Computed values

According to DFT (PBE), an AlGaSc<sub>2</sub>N<sub>4</sub>(110) slab (P4/mmm) (8.7 Å thick) has an E<sub>vac</sub> − E<sub>VBM</sub> of 3.74 eV. At the DFT (PBE) level, an ordered Sn<sub>0.25</sub>Si<sub>0.25</sub>Ge<sub>0.5</sub>(11-20) slab (R3m) (8.4 Å film with H-terminated surfaces) shows an E<sub>vac</sub> − E<sub>VBM</sub> of 4.58 eV.